First-principles data

Task: estimate the GW (G0W0 from PBE) result for lead titanate [#38].
Answer: computed smallest valence-to-conduction band gap at the same k-point 4.324 eV

Task: estimate the HSE06 result for a nanosheet of ScSbSe₂Te (isotropic in-plane strain of +1%) (remark: doubtful).
Answer: electron affinity χ 3.93 eV

Q: What does PBE give for Li4MnCo3O8 [R-3m]?
A: The V/N is 8.3 A^3/atom.

Q: What does PET-OMat-S (machine-learned potential) give for WMo₆ [#69]?
A: The V/N is 15.8 A^3/atom.